Simulation summary

Calculations on Li at the Zn position in monoclinic InGaZnO4 (IGZO) (P2/m) (with its cations ordered, in its lowest form at each charge) with HSE06 (remark: not checked against measurements) yield a hydrostatic strain-induced shift in formation energy for charge state q = -1 at ΔV/V = -1.5%, with EF at the valence band maximum of -64 meV, a hydrostatic strain-induced shift in formation energy for charge state q = -1 at ΔV/V = +1.5%, with EF at the valence band maximum of 52 meV, a formation energy at -2% (001) biaxial strain relative to the unstrained crystal, charge state -1, Fermi level at the valence band maximum of 96 meV, a formation energy at +2% (001) biaxial strain relative to the unstrained crystal, charge state -1, Fermi level at the valence band maximum of -120 meV, a formation energy change ΔE_form at the VBM for defect charge -1 (uniaxial stress ∥ [100], -1% strain) of 11 meV and a formation energy change ΔE_form at the VBM for defect charge -1 (uniaxial stress ∥ [100], +1% strain) of -13 meV.
Calculations on the (111) coherent twin boundary in cubic AlAs (aluminum arsenide) (F-43m) (a rotation twin, with 10×10²⁰ free holes per cm³) with LDA on r²SCAN geometries (remark: not checked against measurements) yield a planar fault energy of 6.4 mJ/m².
With r²SCAN+rVV10, we obtain for rock salt GaN with Gd on 4.17% of the cation sites (stress-free, one quasi-random Ga46Gd2N48 cell) (remark: not checked against measurements) an a-axis length of 4.253 Å.
With r²SCAN+rVV10, we obtain for a surface Ni atom (bonded to 6 Al and 4 Ni, and to 2 C of the adsorbate; 0.1 Å above the adsorbate-free surface's top heavy atom; one of 2 alike) beside intact adsorbed CpH on clean (110)-oriented NiAl surface (coverage 1.08 per nm²) a distance from Ni to its nearest bonded Al neighbour of 2.48 Å, a maximum bond distance r_max(Ni–Al) of 2.59 Å, a Ni-Ni bond length (min) of 2.88 Å, a longest Ni–Ni bond length of 3.05 Å, a shortest surface–adsorbate Ni–C distance of 2.03 Å and a max. Ni-C bond length (substrate-adsorbate) of 2.16 Å.
Calculations on SiH2I* → SiH2* + I* on the Si-terminated (10-11) surface of hexagonal MoSi2 with harmonic transition-state theory on optB88-vdW//rev-vdW-DF2 (remark: the same calculation in rev-vdW-DF2 missed its lab check on barriers; the surface itself rearranges) yield a log10 of the forward rate coefficient in s⁻¹ at 200 °C of 11.7, a log10 of the forward rate coefficient in s⁻¹ at 300 °C of 11.8, a log10 of the forward rate coefficient in s⁻¹ at 400 °C of 12.0 and a log10 of the reverse rate coefficient in s⁻¹ per surface site at 300 °C, for unit coverages of the reacting species of 7.6.
With RPA on r²SCAN's orbitals, we obtain for an extra K atom in borophosphosilicate glass with three B and two P to 14 Si (charge +1, mean over cells) (remark: not checked against measurements; the glass is a bond-switching model; from 1 of 2 cells) a ΔEm relative to r2SCAN for migration 10 Å from the lowest site of 0.02 eV.
With r²SCAN-D4/SMD//B3LYP-D4, we obtain for the aqueous cleavage of the Si-N bond of Si(CH3)(NH2)2-NHSiH3 (a cluster model of SiCN) by F⁻ (3 further explicit waters, etchant at 1 mol/L, associative path) (remark: this method missed its lab check; in ωB97M-V/SMD it lies below a neighboring minimum, so is no barrier from that side) a Gibbs free energy of TS3 (Si-N bond cleavage) relative to the separated reactants at 25 °C of 66.4 kJ/mol.
With r²SCAN-D4//ωB97X-D3(BJ), we obtain for the gas-phase dissociative ionization e⁻ + CuCl(py) → CuCl⁺ + pyridine + 2 e⁻ (py: pyridine) (remark: not checked against measurements) a thermochemical onset at 0 K of 12.03 eV.
Calculations on CH4 adsorbed on Mo(321) with an C precoverage of 5.4 nm⁻² (1.11 nm² cell) with rev-vdW-DF2 (remark: this method missed its lab check on clean surfaces; the surface itself rearranges; the layer rearranges into a lower form than its reference; the layer has a lower arrangement that the search missed; it binds differently on the clean surface) yield a ΔΔE_ads vs. clean surface (positive = weaker binding) of -0.20 eV.
With r²SCAN with a full core hole, we obtain for an O atom (neighbours Ga at 1.91 Å (which has 5 O), Ga at 1.93 Å (5 O), In at 2.13 Å (5 O); 3.03 Å from the defect) at an O vacancy (charge 0; the missing O was bonded to 1 In and 2 Ga; nearest metals Ga at 2.0 Å, In at 2.0 Å, Ga at 2.7 Å, Ga at 3.2 Å and In at 3.5 Å) in amorphous In-Ga oxide (In:Ga = 3:1) (1 eV broadening, energy scale calibrated to ZnO's measured peak) (remark: such values missed their lab check; a learned potential made the glass) an onset energy of the oxygen K-edge NEXAFS spectrum at the 0.25 Mb level of 531.90 eV, an O K-edge absorption centroid position in the 528–548 eV window of 538.95 eV, a photon energy of the 1st of 3 absorption maxima at the oxygen K edge of 533.9 eV, an energy of the 2nd of 3 peaks in the O K-edge XANES of 541.0 eV and an energy of the 3rd of 3 peaks in the O K-edge XAS spectrum of 546.3 eV.
With PBEsol on r²SCAN geometries, we obtain for the Si interstitial in tetragonal Ta (tantalum metal) (P42/mnm) (remark: not checked against measurements) an impurity formation energy of Si with μ_Si = E_bulk(Si) of 1.01 eV.
Calculations on the Na interstitial in cubic C (carbon) (Fd-3m) (with the pure elements as reservoirs) with HSE06 (remark: a lower state may be missing; not checked against measurements) yield an energy of defect formation with the Fermi level at the gap centre of 17.54 eV, a stable charge state q at midgap EF of 1 e, an E_f(q = +1, EF = E_VBM) of 14.89 eV and an E_f(q = 0, EF = E_VBM) of 18.79 eV.
Calculations on interstitial H next to interstitial O in β-Ga2O3 (C2/m) (charge +1, at a 3-fold site of O, C1 symmetry, atom: the defect's H, with 1 O as neighbours) with r²SCAN yield a highest local vibrational mode (LVM) frequency with only this atom allowed to move of 2761 cm^-1, a middle principal Einstein frequency of the atom with the rest of the lattice held fixed of 1260 cm^-1 and an Einstein wavenumber along the softest principal axis (all other atoms fixed) of 908 cm^-1.
Calculations on H interstitial in amorphous In-Zn-O (In:Zn = 5:1) (mean over samples) with r²SCAN + transition-state theory (remark: a learned potential made the glass; the activation energy is too high, to judge by measurements) yield a lg(D / cm² s⁻¹) at 100 °C, Fermi level at EC, with trapping at charge -1 of -17.2, a lg(D / cm² s⁻¹) at 200 °C, Fermi level at EC, with trapping at charge -1 of -13.9, a lg(D / cm² s⁻¹) at 300 °C, Fermi level at EC, with trapping at charge -1 of -11.8 and a lg(D / cm² s⁻¹) at 400 °C, Fermi level at EC, with trapping at charge -1 of -10.3.
Calculations on BCl3 adsorbed on dried a-SiO2 with strained, exposed Si sites and 1.4 free OH/nm² (1.45 nm² cell) with transition-state theory on r²SCAN+rVV10 (remark: not checked against measurements; one patch of a glass that a learned potential made; the slab has a lower form) yield a kB T² d ln k_des/dT for molecular desorption at 250 °C of 0.49 eV, a log10 of the desorption prefactor of the molecularly adsorbed species in s⁻¹ at 250 °C of 16.8, a log10 of the first-order rate constant for molecular desorption in s⁻¹ at 150 °C of 11.0, a log10 of the first-order rate constant for molecular desorption in s⁻¹ at 250 °C of 12.1 and a log10 of the first-order rate constant for molecular desorption in s⁻¹ at 350 °C of 12.9.
Calculations on a vacancy of N next to a vacancy of Si in β-Si3N4 (P63/m) (on the N site with 3 Si neighbours at a mean 1.73 Å, net spin 0 μB at charge -1 and 1 μB at charge -2, in a metastable form at charge -1) with r²SCAN (remark: a lower electronic state was found; one charge is never the lowest (negative U); this method missed its lab check) yield a trap level Et − Ev (-/2-) of 0.66 eV and a trap depth Ec − Et (-/2-) of 4.33 eV.